Simulation summary

DFT (r2SCAN) predicts that the (01-12) surface of Hf2Ru3Sb2 [R3m] (ending in half a plane of Ru over 2 Hf and, on the other side, ending in half a plane of Ru over 2 Sb) has an averaged surface energy E_surf of 2.04 J m⁻² and an average isotropic surface stress (positive = tensile) of 1.7 N/m.
DFT (r2SCAN) predicts that the (111) surface of Fe3Pt [Fm-3m] (ending in Fe over Fe and Pt and, on the other side, ending in Fe over Pt) has an averaged surface energy E_surf of 2.23 J m⁻² and an average isotropic surface stress (positive = tensile) of 0.1 N/m.
DFT (r2SCAN) predicts that the (100) surface of NdHO [P4/nmm] (ending in HO over 2 Nd and, on the other side, ending in Nd2H2O2 over HO) has an averaged surface energy E_surf of 1.04 J m⁻² and an average isotropic surface stress (positive = tensile) of 0.2 N/m.
DFT (r2SCAN) predicts that the (0001) facet of Ba3O26Si4Ta6 [P-62m] (terminated by 6 O over 3 Ta and, on the other side, terminated by Ba3O3 over 6 O) has an averaged surface energy E_surf of 1.14 J m⁻², an occupied surface-state energy referenced to the valence band top of 1.39 eV and an average isotropic surface stress (positive = tensile) of 1.7 N/m.